Simulation summary

Al2Ti (Cmmm, no. 65), Ti-rich by 0.2 at.%, lattice parameter a smaller than b by PBEsol + transition-state theory with r²SCAN vibrations (remark: the same calculation in r2SCAN missed its lab check on diffusion in compounds; a lower path may exist) -> Arrhenius activation energy at 300 °C of the net-transport (not tracer) diffusivity of Al (along c) 2.42 eV, log10 of the net-transport (not tracer) diffusivity of Al in cm²/s at 100 °C (along c) -35.2, log10 of the net-transport (not tracer) diffusivity of Al in cm²/s at 300 °C (along c) -23.8, log10 of the net-transport (not tracer) diffusivity of Al in cm²/s at 400 °C (along c) -20.6
AuAl (P21/m, no. 11), off-stoichiometric, +0.2 at.% Au, cell angle beta = 92 deg by RPBE + transition-state theory with r²SCAN vibrations (remark: the same calculation in r2SCAN missed its lab check on diffusion in compounds; a lower path may exist) -> Arrhenius activation energy at 300 °C of the net-transport (not tracer) diffusivity of Al (across (001)) 0.92 eV, log10 of the net-transport (not tracer) diffusivity of Al in cm²/s at 100 °C (across (001)) -15.2, log10 of the net-transport (not tracer) diffusivity of Al in cm²/s at 300 °C (across (001)) -10.8, log10 of the net-transport (not tracer) diffusivity of Al in cm²/s at 400 °C (across (001)) -9.6
Al3Ti (I4/mmm, no. 139), stoichiometric compound, Al3Ti-type (D0_22) structure by r²SCAN + transition-state theory with r²SCAN vibrations (remark: this method missed its lab check on diffusion in compounds) -> Arrhenius activation energy at 300 °C of the net-transport (not tracer) diffusivity of Al (in the basal plane) 3.31 eV, log10 of the net-transport (not tracer) diffusivity of Al in cm²/s at 100 °C (in the basal plane) -45.5, log10 of the net-transport (not tracer) diffusivity of Al in cm²/s at 300 °C (in the basal plane) -29.9, log10 of the net-transport (not tracer) diffusivity of Al in cm²/s at 400 °C (in the basal plane) -25.5, prefactor of the net-transport (not tracer) diffusivity of Al (in the basal plane) 0.2 cm²/s, activation volume of the net-transport (not tracer) diffusivity of Al (in the basal plane) 0.89 atomic volumes
Cu2Al3 (P-3m1, no. 164), ideal stoichiometry by PBEsol + transition-state theory with r²SCAN vibrations (remark: the same calculation in r2SCAN missed its lab check on diffusion in compounds; a lower path may exist) -> Arrhenius activation energy at 300 °C of the net-transport (not tracer) diffusivity of Al (along c) 1.18 eV, log10 of the net-transport (not tracer) diffusivity of Al in cm²/s at 100 °C (along c) -17.9, log10 of the net-transport (not tracer) diffusivity of Al in cm²/s at 300 °C (along c) -12.4, log10 of the net-transport (not tracer) diffusivity of Al in cm²/s at 400 °C (along c) -10.8
Cu3Al (Pmmn), stoichiometric crystal, with the a axis shorter than b by PBEsol + transition-state theory with r²SCAN vibrations (remark: the same calculation in r2SCAN missed its lab check on diffusion in compounds; leaves out a mechanism that could be faster; a lower path may exist) -> Arrhenius activation energy at 300 °C of the net-transport (not tracer) diffusivity of Al (along b) 2.16 eV, log10 of the net-transport (not tracer) diffusivity of Al in cm²/s at 100 °C (along b) -30.6, log10 of the net-transport (not tracer) diffusivity of Al in cm²/s at 300 °C (along b) -20.4, log10 of the net-transport (not tracer) diffusivity of Al in cm²/s at 400 °C (along b) -17.6
ZrAl (Cmcm, no. 63), ideal stoichiometry by r²SCAN + transition-state theory with r²SCAN vibrations (remark: this method missed its lab check on diffusion in compounds; a lower path may exist) -> Arrhenius activation energy at 300 °C of the net-transport (not tracer) diffusivity of Al (along c) 3.29 eV, log10 of the net-transport (not tracer) diffusivity of Al in cm²/s at 100 °C (along c) -45.4, log10 of the net-transport (not tracer) diffusivity of Al in cm²/s at 300 °C (along c) -29.9, log10 of the net-transport (not tracer) diffusivity of Al in cm²/s at 400 °C (along c) -25.6, prefactor of the net-transport (not tracer) diffusivity of Al (along c) 0.1 cm²/s, activation volume of the net-transport (not tracer) diffusivity of Al (along c) 0.62 atomic volumes
Os2Al3 (I4/mmm), stoichiometric crystal by RPBE + transition-state theory with r²SCAN vibrations (remark: the same calculation in r2SCAN missed its lab check on diffusion in compounds; uses lower magnetic states in which it wasn't relaxed; a lower path may exist) -> Arrhenius activation energy at 300 °C of the net-transport (not tracer) diffusivity of Al (in the basal plane) 3.04 eV, log10 of the net-transport (not tracer) diffusivity of Al in cm²/s at 100 °C (in the basal plane) -42.4, log10 of the net-transport (not tracer) diffusivity of Al in cm²/s at 300 °C (in the basal plane) -28.0, log10 of the net-transport (not tracer) diffusivity of Al in cm²/s at 400 °C (in the basal plane) -24.1
CuAl2 (I4/mcm), 0.2 at.% excess Al by RPBE + transition-state theory with r²SCAN vibrations (remark: the same calculation in r2SCAN missed its lab check on diffusion in compounds; a lower path may exist) -> Arrhenius activation energy at 300 °C of the net-transport (not tracer) diffusivity of Al (in the basal plane) 1.82 eV, log10 of the net-transport (not tracer) diffusivity of Al in cm²/s at 100 °C (in the basal plane) -24.7, log10 of the net-transport (not tracer) diffusivity of Al in cm²/s at 300 °C (in the basal plane) -16.2, log10 of the net-transport (not tracer) diffusivity of Al in cm²/s at 400 °C (in the basal plane) -13.8